Computed values

r²SCAN ΔSCF on r²SCAN+rVV10 geometries run on bare wurtzite ZnO(10-10), Ti atom (in C9H21O3Ti; bonded to 3 O, and to 2 O and Zn of the surface) of the adsorbed product of the step Ti(OiPr)4 → Ti(OiPr)3* + OiPr*, coverage 0.75 per nm² (remark: not checked against measurements; the product may have lower forms; less sure for a transition metal in a compound) finished: initial-state part of the Ti 2p3/2 shift (relative to Ti bonded to 4 O in gaseous Ti(OiPr)4) = 2.27 eV